Simulation summary

Task: estimate the DD-r²SCAN result for a vacancy of O in HfO2 [Pca21] (on the O site with 4 Hf neighbours at a mean 2.18 Å, net spin 0 μB at charge +2 and 1 μB at charge +1, in a metastable form at charge +1) (remark: such values missed their lab check).
Answer: ΔE_rel at q = +2, initial geometry q = +1 1.44 eV, S (q = +2, from the q = +1 geometry) 65, 1D effective phonon energy ħΩ, charge +2, +2/+1 CCD 19 meV, ΔE_rel at q = +1, initial geometry q = +2 1.53 eV, S (q = +1, from the q = +2 geometry) 62 and 1D effective phonon energy ħΩ, charge +1, +2/+1 CCD 21 meV